Calculations on CaSe (Fm-3m) (on the lattice of CaS) with GW (G0W0 from PBE) yield a theoretical energy gap of 3.31 eV. As measured, unstrained CaSe (NaCl structure, Fm-3m) has a band gap of 3.85 eV (2 K, indirect, X-Gamma).